Simulation summary

Task: estimate the r2SCAN+rVV10 result for InTaS₂ in No. 194.
Answer: hyperbolic window width ΔE 0.00 eV, CIELAB chroma C*_ab 7, CIE L* 65, a* 0.00, yellowness (b*) -7 and lowest plasma energy E_p over electric-field directions 2.59 eV

Task: estimate the r²SCAN result for In₃NbMoS₄ in No. 156.
Answer: hyperbolic window width ΔE 0.63 eV, CIELAB chroma C*_ab 13, CIE L* 72, a* 13, yellowness (b*) 0.00 and lowest plasma energy E_p over electric-field directions 0.62 eV